Relaxed structures from a DFT study of IrF6 adsorbed on Si-terminated IrSi(011) (axes b < a < c) precovered with 7.6 Cl per nm²

They can include metastable forms and reference structures, such as a clean host or a free molecule. Learned potentials proposed many of the starting structures, and made any amorphous part.

A slab (Cl12F6Ir49Si48, net moment 0.9 μB), relaxed in rev-vdW-DF2 with the first 48 atoms held:
115
Lattice="13.176 0 0 -5.5698 11.9409 0 0 0 25" pbc="T T F"
Si 6.923 2.416 6
Si -0.296 2.818 6
Si 2.237 5.401 6
Si 8.194 5.803 6
Si -2.449 8.386 6
Si 3.507 8.788 6
Si 6.04 11.371 6
Si -1.179 11.774 6
Ir 0.398 0.6 6.788
Ir 4.62 2.107 6.788
Ir 8.888 3.585 6.788
Ir -0.066 5.092 6.788
Ir 4.201 6.571 6.788
Ir 8.423 8.078 6.788
Ir -0.485 9.556 6.788
Ir 3.737 11.063 6.788
Ir 6.696 0.194 7.05
Ir 10.963 1.672 7.05
Ir 2.009 3.179 7.05
Ir 6.277 4.657 7.05
Ir -2.677 6.164 7.05
Ir 1.59 7.643 7.05
Ir 5.812 9.15 7.05
Ir -3.096 10.628 7.05
Si 2.703 0.961 7.837
Si 8.66 1.364 7.837
Si 11.193 3.947 7.837
Si 3.973 4.349 7.837
Si 6.506 6.932 7.837
Si -0.713 7.334 7.837
Si 1.82 9.917 7.837
Si 7.777 10.319 7.837
Si 12.434 0.724 8.916
Si 5.215 1.126 8.916
Si 7.747 3.709 8.916
Si 0.528 4.111 8.916
Si 3.061 6.694 8.916
Si 9.018 7.096 8.916
Si -1.625 9.68 8.916
Si 4.331 10.082 8.916
Ir 10.131 0.415 9.704
Ir 1.222 1.894 9.704
Ir 5.444 3.401 9.704
Ir 9.712 4.879 9.704
Ir 0.758 6.386 9.704
Ir 5.025 7.864 9.704
Ir -3.929 9.371 9.704
Ir 0.339 10.849 9.704
Ir -1.372 2.97 9.868
Ir 2.837 4.491 9.877
Ir 3.325 -0.001 9.98
Ir 7.529 1.526 10.003
Ir 7.106 5.975 9.964
Ir -1.834 7.484 9.984
Ir 2.432 8.961 9.977
Ir 6.646 10.458 9.954
Si 3.506 2.29 10.743
Si 9.541 2.659 10.722
Si -1.158 5.24 10.771
Si 4.799 5.637 10.789
Si 7.32 8.256 10.778
Si 0.151 8.63 10.785
Si 2.625 11.259 10.775
Si -4.528 11.612 10.753
Si 6.061 2.512 11.843
Si 8.613 5.114 11.815
Si 1.413 5.49 11.84
Si 3.948 8.07 11.832
Si -3.269 8.526 11.839
Si -0.712 11.084 11.847
Si 0.146 2.137 11.902
Si 5.222 11.493 11.866
Ir 11.004 1.865 12.488
Ir 2.161 3.293 12.477
Ir 6.338 4.788 12.588
Ir -2.609 6.29 12.612
Ir 1.66 7.776 12.597
Ir 5.898 9.267 12.576
Ir -3.018 10.788 12.644
Ir 6.788 0.312 12.666
Ir 7.498 11.831 12.734
Ir 8.389 2.855 12.794
Ir -0.495 4.367 12.82
Ir 3.289 10.325 12.818
Ir 4.161 1.404 12.865
Ir 3.735 5.873 12.883
Ir 7.978 7.379 12.859
Ir -0.947 8.848 12.87
Si 10.403 3.952 13.541
Si 9.139 0.686 13.649
Si -0.356 6.625 13.6
Si 1.826 1.086 13.651
Si 4.215 3.67 13.745
Si 5.746 6.937 13.718
Si 8.111 9.662 13.664
Si 1.066 9.943 13.714
Cl 7.175 3.796 14.701
Cl 9.395 6.636 14.75
Cl 4.659 9.569 14.703
Cl 5.541 0.68 14.752
Cl 2.371 6.738 14.753
Cl -2.191 9.825 14.751
F 0.07 3.646 14.994
F 10.461 3.972 15.23
F -0.508 6.531 15.284
Cl 9.356 0.747 15.695
Cl 1.658 1.15 15.693
Cl 7.917 9.804 15.711
Cl 4.101 3.69 15.797
Cl 5.846 6.82 15.777
Cl 1.149 9.814 15.775
Ir -0.965 4.657 16.337
F -1.28 3.043 17.258
F 0.606 5.122 17.263
F -2.074 5.673 17.484

A slab (Cl12F6Ir49Si48, net moment 0.9 μB), relaxed in rev-vdW-DF2 with the first 48 atoms held:
115
Lattice="13.176 0 0 -5.5698 11.9409 0 0 0 25" pbc="T T F"
Si 6.923 2.416 6
Si -0.296 2.818 6
Si 2.237 5.401 6
Si 8.194 5.803 6
Si -2.449 8.386 6
Si 3.507 8.788 6
Si 6.04 11.371 6
Si -1.179 11.774 6
Ir 0.398 0.6 6.788
Ir 4.62 2.107 6.788
Ir 8.888 3.585 6.788
Ir -0.066 5.092 6.788
Ir 4.201 6.571 6.788
Ir 8.423 8.078 6.788
Ir -0.485 9.556 6.788
Ir 3.737 11.063 6.788
Ir 6.696 0.194 7.05
Ir 10.963 1.672 7.05
Ir 2.009 3.179 7.05
Ir 6.277 4.657 7.05
Ir -2.677 6.164 7.05
Ir 1.59 7.643 7.05
Ir 5.812 9.15 7.05
Ir -3.096 10.628 7.05
Si 2.703 0.961 7.837
Si 8.66 1.364 7.837
Si 11.193 3.947 7.837
Si 3.973 4.349 7.837
Si 6.506 6.932 7.837
Si -0.713 7.334 7.837
Si 1.82 9.917 7.837
Si 7.777 10.319 7.837
Si 12.434 0.724 8.916
Si 5.215 1.126 8.916
Si 7.747 3.709 8.916
Si 0.528 4.111 8.916
Si 3.061 6.694 8.916
Si 9.018 7.096 8.916
Si -1.625 9.68 8.916
Si 4.331 10.082 8.916
Ir 10.131 0.415 9.704
Ir 1.222 1.894 9.704
Ir 5.444 3.401 9.704
Ir 9.712 4.879 9.704
Ir 0.758 6.386 9.704
Ir 5.025 7.864 9.704
Ir -3.929 9.371 9.704
Ir 0.339 10.849 9.704
Ir -1.382 2.975 9.934
Ir 2.838 4.488 9.883
Ir 2.427 8.96 9.949
Ir 6.642 10.462 9.893
Ir 7.537 1.532 9.983
Ir 7.102 5.959 9.959
Ir -1.836 7.492 9.981
Ir -2.268 11.928 9.954
Si 3.523 2.272 10.745
Si 9.527 2.664 10.78
Si -1.169 5.261 10.784
Si 4.807 5.644 10.789
Si 7.315 8.247 10.762
Si 0.143 8.644 10.774
Si 2.615 11.259 10.763
Si -4.563 11.617 10.786
Si 8.602 5.15 11.82
Si 1.427 5.492 11.833
Si -3.288 8.555 11.848
Si -0.751 11.117 11.827
Si 0.168 2.165 11.861
Si 6.092 2.59 11.85
Si 3.974 8.129 11.869
Si 5.23 11.493 11.866
Ir 2.177 3.301 12.478
Ir 5.961 9.294 12.513
Ir 6.775 0.341 12.608
Ir 11.047 1.845 12.603
Ir -2.61 6.315 12.612
Ir 1.658 7.806 12.55
Ir -3.016 10.82 12.641
Ir 6.35 4.857 12.669
Ir 8.412 2.893 12.849
Ir -0.485 4.4 12.831
Ir 3.307 10.351 12.768
Ir 4.19 1.477 12.896
Ir 3.716 5.897 12.853
Ir 7.983 7.447 12.904
Ir -0.959 8.87 12.86
Ir 7.542 11.877 12.865
Si 10.4 4.018 13.562
Si -0.351 6.657 13.597
Si 9.013 0.657 13.683
Si 1.905 1.124 13.701
Si 5.679 7.109 13.685
Si 1.065 9.956 13.656
Si 4.253 3.734 13.763
Si 8.049 9.703 13.762
Cl 5.553 0.668 14.73
Cl 11.851 0.905 14.735
Cl 2.321 6.753 14.717
Cl 7.187 3.879 14.769
Cl 9.37 6.645 14.754
Cl -2.203 9.83 14.753
F 0.151 3.726 15.003
F 10.501 4.003 15.252
F -0.524 6.584 15.282
Cl 8.891 0.694 15.745
Cl 5.541 7.252 15.734
Cl 1.24 9.796 15.708
Cl 1.875 1.165 15.754
Cl 4.124 3.799 15.813
Cl 7.937 9.765 15.816
Ir -0.923 4.708 16.342
F -1.204 3.092 17.271
F 0.641 5.21 17.262
F -2.06 5.699 17.482

A slab (Cl12F6Ir49Si48, net moment 0.9 μB), relaxed in rev-vdW-DF2 with the first 48 atoms held:
115
Lattice="13.176 0 0 -5.5698 11.9409 0 0 0 25" pbc="T T F"
Si 6.923 2.416 6
Si -0.296 2.818 6
Si 2.237 5.401 6
Si 8.194 5.803 6
Si -2.449 8.386 6
Si 3.507 8.788 6
Si 6.04 11.371 6
Si -1.179 11.774 6
Ir 0.398 0.6 6.788
Ir 4.62 2.107 6.788
Ir 8.888 3.585 6.788
Ir -0.066 5.092 6.788
Ir 4.201 6.571 6.788
Ir 8.423 8.078 6.788
Ir -0.485 9.556 6.788
Ir 3.737 11.063 6.788
Ir 6.696 0.194 7.05
Ir 10.963 1.672 7.05
Ir 2.009 3.179 7.05
Ir 6.277 4.657 7.05
Ir -2.677 6.164 7.05
Ir 1.59 7.643 7.05
Ir 5.812 9.15 7.05
Ir -3.096 10.628 7.05
Si 2.703 0.961 7.837
Si 8.66 1.364 7.837
Si 11.193 3.947 7.837
Si 3.973 4.349 7.837
Si 6.506 6.932 7.837
Si -0.713 7.334 7.837
Si 1.82 9.917 7.837
Si 7.777 10.319 7.837
Si 12.434 0.724 8.916
Si 5.215 1.126 8.916
Si 7.747 3.709 8.916
Si 0.528 4.111 8.916
Si 3.061 6.694 8.916
Si 9.018 7.096 8.916
Si -1.625 9.68 8.916
Si 4.331 10.082 8.916
Ir 10.131 0.415 9.704
Ir 1.222 1.894 9.704
Ir 5.444 3.401 9.704
Ir 9.712 4.879 9.704
Ir 0.758 6.386 9.704
Ir 5.025 7.864 9.704
Ir -3.929 9.371 9.704
Ir 0.339 10.849 9.704
Ir 2.437 8.957 9.915
Ir 6.641 10.464 9.883
Ir 3.301 0.002 9.955
Ir 7.543 1.533 9.987
Ir -1.37 2.993 9.973
Ir 2.84 4.487 9.954
Ir 7.126 5.969 9.978
Ir -1.832 7.504 10.003
Si 3.516 2.286 10.802
Si 9.536 2.662 10.806
Si -1.186 5.29 10.781
Si 4.852 5.636 10.762
Si 7.31 8.261 10.758
Si 0.186 8.623 10.77
Si 2.62 11.256 10.757
Si -4.569 11.614 10.792
Si 0.178 2.149 11.838
Si 6.126 2.602 11.848
Si 8.661 5.13 11.847
Si -3.297 8.529 11.847
Si -0.748 11.143 11.811
Si 1.447 5.565 11.852
Si 3.981 8.142 11.903
Si 5.244 11.518 11.872
Ir 5.971 9.317 12.506
Ir 6.791 0.359 12.622
Ir 11.075 1.844 12.635
Ir 2.111 3.35 12.629
Ir 1.671 7.869 12.595
Ir -3.007 10.8 12.611
Ir 6.383 4.855 12.679
Ir 3.731 5.892 12.742
Ir -2.597 6.324 12.664
Ir -0.507 4.412 12.841
Ir -0.967 8.88 12.812
Ir 3.318 10.359 12.762
Ir 4.206 1.469 12.896
Ir 8.456 2.897 12.887
Ir 7.974 7.434 12.892
Ir 7.58 11.886 12.894
Si 1.038 10.011 13.543
Si -0.297 6.692 13.555
Si 9.045 0.655 13.687
Si 1.975 1.03 13.729
Si 4.342 3.736 13.701
Si 10.451 4 13.732
Si 5.65 7.107 13.66
Si 8.042 9.689 13.76
Cl 0.923 3.78 14.749
Cl -2.181 9.824 14.732
Cl 5.605 0.665 14.769
Cl 11.91 0.915 14.767
Cl 7.213 3.875 14.774
Cl 9.351 6.688 14.763
F 2.484 7.409 14.929
F -0.188 6.753 15.243
F 1.074 9.881 15.229
Cl 8.918 0.499 15.743
Cl 4.152 3.919 15.744
Cl 5.456 7.278 15.694
Cl 2.053 0.94 15.789
Cl 10.568 3.925 15.794
Cl 7.94 9.723 15.815
Ir 1.23 7.994 16.321
F 2.572 8.97 17.211
F 1.474 6.38 17.262
F -0.126 8.593 17.496
